Calculated properties

hexagonal ordered W0.25Mo0.75S2 [P-6m2, No. 187], -1% biaxial strain in the (0001) plane; optB88-vdW; electron effective mass m*: 0.56 m₀